1. Rh2RuY5 (space group #55): r2SCAN interband contribution to ε2 at 0.5 eV 47, interband contribution to ε2 at 0.75 eV 47, interband contribution to ε2 at 1 eV 37, interband contribution to ε2 at 1.25 eV 26, interband contribution to ε2 at 1.5 eV 21, interband contribution to ε2 at 2 eV 21
2. MgPd3Zn2 (space group #123): r2SCAN interband contribution to ε2 at 0.5 eV 25, interband contribution to ε2 at 0.75 eV 40, interband contribution to ε2 at 1 eV 24, interband contribution to ε2 at 1.25 eV 16, interband contribution to ε2 at 1.5 eV 12, interband contribution to ε2 at 2 eV 10
3. Sr7CaCo2Fe6O24 (space group Amm2): r2SCAN+U Sr 4d projected DOS at the Fermi level (states/eV per Sr atom) 0.002, Ca 3d projected DOS at the Fermi level (states/eV per Ca atom) 0.002, Co 3d projected DOS at the Fermi level (states/eV per Co atom) 0.12, Fe 3d projected DOS at the Fermi level (states/eV per Fe atom) 0.11, O 2p projected DOS at the Fermi level (states/eV per O atom) 0.14
4. Bi2Li3NpSe6 (space group #12): r2SCAN mh* (16° from c*) 12 m_0, hole effective mass along [010] 14 m_0